{"formula": "gaseous HfCpH3", "case": "name: (cyclopentadienyl)trihydridohafnium", "xc": "G0W0@ωB97X-D3(BJ)//ωB97X-D3(BJ)", "remark": "not checked against measurements", "binding energy of occupied level 7, counted from the highest, with levels of like energy grouped [eV]": 18.2, "binding energy of occupied level 8, counted from the highest, with levels of like energy grouped [eV]": 18.7, "binding energy of occupied level 9, counted from the highest, with levels of like energy grouped [eV]": 23.2, "binding energy of occupied level 10, counted from the highest, with levels of like energy grouped [eV]": 27.7}
{"formula": "gaseous PdOF", "case": "name: fluorooxopalladium", "xc": "G0W0@ωB97X-D3(BJ)//ωB97X-D3(BJ)", "remark": "not checked against measurements", "binding energy of occupied level 7, counted from the highest, with levels of like energy grouped [eV]": 13.9, "binding energy of occupied level 8, counted from the highest, with levels of like energy grouped [eV]": 14.2, "binding energy of occupied level 9, counted from the highest, with levels of like energy grouped [eV]": 15.7, "binding energy of occupied level 10, counted from the highest, with levels of like energy grouped [eV]": 16.4, "binding energy of occupied level 11, counted from the highest, with levels of like energy grouped [eV]": 17.2, "binding energy of occupied level 12, counted from the highest, with levels of like energy grouped [eV]": 28.4}
{"formula": "gaseous TiCl(NH3)", "case": "name: amminechlorotitanium", "xc": "G0W0@ωB97X-D3(BJ)//ωB97X-D3(BJ)", "remark": "not checked against measurements; a ground state's spin is unsure", "binding energy of occupied level 7, counted from the highest, with levels of like energy grouped [eV]": 22.3, "binding energy of occupied level 8, counted from the highest, with levels of like energy grouped [eV]": 29.9, "binding energy of occupied level 9, counted from the highest, with levels of like energy grouped [eV]": 39.4}
{"formula": "gaseous ScCl3(NH3)", "case": "name: amminetrichloroscandium", "xc": "G0W0@ωB97X-D3(BJ)//ωB97X-D3(BJ)", "remark": "not checked against measurements", "binding energy of occupied level 7, counted from the highest, with levels of like energy grouped [eV]": 23.8, "binding energy of occupied level 8, counted from the highest, with levels of like energy grouped [eV]": 30.2, "binding energy of occupied level 9, counted from the highest, with levels of like energy grouped [eV]": 39.8}
{"formula": "gaseous TiCl(NH2)", "case": "name: amidochlorotitanium", "xc": "G0W0@ωB97X-D3(BJ)//ωB97X-D3(BJ)", "remark": "not checked against measurements", "binding energy of occupied level 7, counted from the highest, with levels of like energy grouped [eV]": 16.2, "binding energy of occupied level 8, counted from the highest, with levels of like energy grouped [eV]": 23.5, "binding energy of occupied level 9, counted from the highest, with levels of like energy grouped [eV]": 25.9}
{"formula": "gaseous Cu(NH2)(acac)", "case": "name: (acetylacetonato)(amido)copper", "xc": "G0W0@ωB97X-D3(BJ)//ωB97X-D3(BJ)", "remark": "not checked against measurements", "binding energy of occupied level 7, counted from the highest, with levels of like energy grouped [eV]": 10.4, "binding energy of occupied level 8, counted from the highest, with levels of like energy grouped [eV]": 10.8, "binding energy of occupied level 9, counted from the highest, with levels of like energy grouped [eV]": 10.9, "binding energy of occupied level 10, counted from the highest, with levels of like energy grouped [eV]": 11.0, "binding energy of occupied level 11, counted from the highest, with levels of like energy grouped [eV]": 11.3, "binding energy of occupied level 12, counted from the highest, with levels of like energy grouped [eV]": 11.4}
{"formula": "gaseous P(vinyl)3", "case": "name: trivinylphosphine", "xc": "G0W0@ωB97X-D3(BJ)//ωB97X-D3(BJ)", "binding energy of occupied level 7, counted from the highest, with levels of like energy grouped [eV]": 13.9, "binding energy of occupied level 8, counted from the highest, with levels of like energy grouped [eV]": 14.1, "binding energy of occupied level 9, counted from the highest, with levels of like energy grouped [eV]": 14.4, "binding energy of occupied level 10, counted from the highest, with levels of like energy grouped [eV]": 15.4, "binding energy of occupied level 11, counted from the highest, with levels of like energy grouped [eV]": 16.0, "binding energy of occupied level 12, counted from the highest, with levels of like energy grouped [eV]": 17.4}
{"formula": "gaseous BF3(NCMe)", "case": "name: (acetonitrile)trifluoroboron", "xc": "G0W0@ωB97X-D3(BJ)//ωB97X-D3(BJ)", "binding energy of occupied level 7, counted from the highest, with levels of like energy grouped [eV]": 17.7, "binding energy of occupied level 8, counted from the highest, with levels of like energy grouped [eV]": 18.0, "binding energy of occupied level 9, counted from the highest, with levels of like energy grouped [eV]": 18.8, "binding energy of occupied level 10, counted from the highest, with levels of like energy grouped [eV]": 20.0}
{"formula": "gaseous VCp(OH)", "case": "name: (cyclopentadienyl)(hydroxo)vanadium", "xc": "G0W0@ωB97X-D3(BJ)//ωB97X-D3(BJ)", "remark": "not checked against measurements", "binding energy of occupied level 7, counted from the highest, with levels of like energy grouped [eV]": 13.3, "binding energy of occupied level 8, counted from the highest, with levels of like energy grouped [eV]": 13.9, "binding energy of occupied level 9, counted from the highest, with levels of like energy grouped [eV]": 16.1, "binding energy of occupied level 10, counted from the highest, with levels of like energy grouped [eV]": 17.7, "binding energy of occupied level 11, counted from the highest, with levels of like energy grouped [eV]": 18.1, "binding energy of occupied level 12, counted from the highest, with levels of like energy grouped [eV]": 22.6}